Computed values

According to TASK, a Si DB backed by three C atoms near the 4H-SiC(1-100)/SiO2 interface (0.4 Å into the 4H-SiC from interface 2) (remark: one site in one model; shallow levels aren't counted; a nearby site is lower; a lower state of another sort isn't counted) has a favoured charge state with the Fermi energy at the 4H-SiC VBM of 1 e and a stable charge state at the CBM of 4H-SiC of -1 e.